First-principles data

When the ULi2Br6(110) surface [C2/m, monoclinic] (11.3 Å thick film) is calculated with HISS, the electron affinity is 3.92 eV.
We ran rVV10 on a 2D slab of CrTe2I [C2/m, monoclinic] (thickness of 2 layers) and found that its largest spin moment on one atom is 3.083 μB.
When the InZnZr2(100) surface [I4/mmm, tetragonal] (8.7 Å thick film) is calculated with DFT-HSE06 (remark: doubtful: it includes the strain energy of another functional's geometry), the surface energy is 1.55 J/m2.
When the In2CuPSe2(100) surface [I-4m2, tetragonal] (8.2 Å thick film) is calculated with HSE12, the theoretical band gap is 1.15 eV.
When the Al3As2Sb(10-10) surface [P63mc, hexagonal] (3.6 Å thick film) is calculated with DFT-HSE06, the electron affinity is 3.03 eV.
We ran DFT-HSE06 on Ni3Pt2 [I4/mmm, tetragonal] and found that its theoretical band gap is 0.00 eV.
We ran optB86b-vdW on the neutral germanium vacancy (VGe) (5-fold site) in TiZrGe2O8 [Cm, monoclinic] (36-atom simulation cell) and found that its net spin moment of the cell is 4 μB and its largest spin moment on one atom is 0.703 μB.
When Au8Sc3Hf3 [Amm2, orthorhombic] is calculated with DFT-r2SCAN, the density of states within about 0.4 eV of the Fermi level is 0.662 states/eV per atom and the energy of mixing from Sc3Au4 and Hf3Au4 in the I4/mmm structure is 18.91 meV/atom.
When PtIrMg4Si2 [P-6m2, hexagonal] is calculated with DFT-HSE06, the theoretical band gap is 0.00 eV.
When SrMgGa4 [P-6m2] is calculated with PET-OMat-S (machine-learned potential), the bulk modulus is 36 GPa.
When gold replacing platinum (AuPt) (next to 5 Pt, 8 Sc and 1 Zn) in ZnPt4Sc5 [P4/mmm, tetragonal] (sublattice concentration 1/16) is calculated with AM05, the density of states within about 0.4 eV of the Fermi level is 0.669 states/eV per atom.
We ran WC on scandium replacing titanium (ScTi) in GaTiF5 [C2/c, monoclinic] (sublattice concentration 1/4) and found that its net spin moment of the cell is 1 μB and its largest spin moment on one atom is 0.366 μB.
We ran r2SCAN+SOC on the Pt5Ta(010) surface [C2/m, monoclinic] (7.8 Å thick film) and found that its work function is 5.21 eV.
We ran PET-MAD-S 1.6+D3(BJ) (machine-learned potential) on ZrGeSeTe3 [Cmc21, orthorhombic] and found that its formation energy is -0.71 eV/atom.
We ran MS-PBEl on zinc replacing platinum (ZnPt) in A15 PtMo3 (sublattice concentration 1/8) and found that its density of states within about 0.4 eV of the Fermi level is 0.929 states/eV per atom.
We ran r2SCAN+rVV10 on a 2D slab of CdCl2-type cobaltous chloride (thickness 1 layer) and found that its electron affinity is 5.39 eV.
When Sr3SeTe2 [Immm, orthorhombic] is calculated with DFT-PBEsol, the lowest optical phonon at the zone centre (negative if imaginary) is 62.67 cm⁻¹.
When a neutral Zr interstitial in Zr2InGa2 [P4/mbm] (30-atom cell, from the pure elements) is calculated with DFT-PBEsol, the formation energy is 0.26 eV.
When the (110) surface of NbRhSb [F-43m] (10.9 Å film) is calculated with PBEsol+DMFT, the largest lasting moment of a d shell in the paramagnet is 0.602 μB, the largest instantaneous moment of a d shell is 1.888 μB and the mass enhancement of the quasiparticles is 1.349.
We ran DFT-HSE06 on a (001) film of Ti3In (about 10 Å thick ({10-10} on the underlying hexagonal axes), with Tl for the outermost In) and found that its theoretical band gap is 0.00 eV.
We ran DFT-HSE06 on the MnOF2(010) surface [P21/c, monoclinic] (12.3 Å thick film) (remark: doubtful: it includes the strain energy of another functional's geometry) and found that its surface energy is 0.33 J/m2.
When BaCuBi [P-6m2] is calculated with PET-MAD-S 1.6 (machine-learned potential), the shear modulus (Hill average) is 27.91 GPa, the Young's modulus (Hill average) is 69.59 GPa, the elastic constant C11 is 91.48 GPa, the elastic constant C12 is 29.63 GPa, the elastic constant C13 is 24.37 GPa and the elastic constant C33 is 75.26 GPa.
We ran DFT-PBEsol on the CuRhZrSi2(100) surface [I-4m2, tetragonal] (3.7 Å thick film) and found that its work function is 4.46 eV.
We ran DFT-r2SCAN on ZrTaC [P2/m] and found that its density of states within about 0.4 eV of the Fermi level is 0.580 states/eV per atom and its energy of mixing from Zr2C and Ta2C in the P-3m1 structure is 42.39 meV/atom.